Task: estimate the MACE-MPA-0 (machine-learned potential) result for As3 Cl1 Mg1 Zr2 (P4/mmm, #123).
Answer: polycrystalline shear modulus in the Voigt-Reuss-Hill approximation 34.62 GPa, Young's modulus (Voigt–Reuss–Hill average) 88.45 GPa, elastic modulus C11 122.2 GPa, elastic modulus C12 64.55 GPa, elastic modulus C13 13.70 GPa and elastic modulus C33 167.9 GPa